Formula	Space group	Case	Theory	Result
NiIr$_{2}$Ba	R3m	-	LDA	D(E) averaged from about 0.2 eV below to about 0.2 eV above E$_{F}$ 1.022 states/eV per atom; average v$_{F}$ 1.114 10⁵ m/s
Y2Cu2Zn	Immm	on the lattice of Y2Pt2Zn	OFR2	D(E) averaged from about 0.2 eV below to about 0.2 eV above E$_{F}$ 0.795 states/eV per atom
W$_{2}$Pt$_{2}$TiHf	Imm2	fixed HfTiNi$_{2}$W$_{2}$ cell	GGA-PBEsol	D(E) averaged from about 0.2 eV below to about 0.2 eV above E$_{F}$ 0.901 states/eV per atom
WYO$_{4}$	Cmmm	-	GGA-PBEsol	D(E) averaged from about 0.2 eV below to about 0.2 eV above E$_{F}$ 0.424 states/eV per atom; shear modulus (VRH average) 71.74 GPa; Young's modulus (Voigt–Reuss–Hill average) 191.5 GPa; ν (Hill average) 0.335; longitudinal acoustic velocity (polycrystalline average) 6.307 km/s; transverse sound velocity v$_{t}$ of the polycrystalline aggregate 3.144 km/s
CuSrGe	I4$_{1}$md	-	r²SCAN+SOC	D(E) averaged from about 0.2 eV below to about 0.2 eV above E$_{F}$ 0.448 states/eV per atom
PtSnTe$_{4}$	P2/m	-	LDA	D(E) averaged from about 0.2 eV below to about 0.2 eV above E$_{F}$ 0.367 states/eV per atom
SrMg2InSn	I4mm	+3.6% shear strain between [110] and [001]	GGA-PBEsol	D(E) averaged from about 0.2 eV below to about 0.2 eV above E$_{F}$ 0.268 states/eV per atom; strain energy 3.574 meV/atom; tangential stress 1.151 GPa
B2 AlRh	-	-	GGA-PBEsol	D(E) averaged from about 0.2 eV below to about 0.2 eV above E$_{F}$ 0.293 states/eV per atom; average v$_{F}$ 5.423 10⁵ m/s